{"compound": "glassy hafnium zirconium silicon oxide (Hf0.55Zr0.29Si0.16O2)", "method": "r2SCAN+rVV10", "remark": "a learned potential made the glass", "k_min(300 K) in the Cahill-Pohl model [W/m·K]": 0.97, "high-temperature amorphous limit of thermal conductivity (Cahill–Pohl) [W/m·K]": 1.1, "longitudinal acoustic velocity [km/s]": 5.06, "shear wave speed [km/s]": 2.70}